Bi12AuTa3O28 (P1), element: H / the filling of voids (r²SCAN) / moles of H atoms taken up per mole of host formula units: 1